Calculated properties

Cu2RhMg (P4/mmm) / PET-OMat-S (machine-learned potential) / shear modulus (Hill average): 48.67 GPa / Young's modulus (Hill average): 128.9 GPa / elastic constant C11: 146.8 GPa / elastic constant C12: 116.0 GPa / elastic constant C13: 99.53 GPa / elastic constant C33: 173.4 GPa
Al4N3P (P3m1) / HSE / bulk modulus: 160 GPa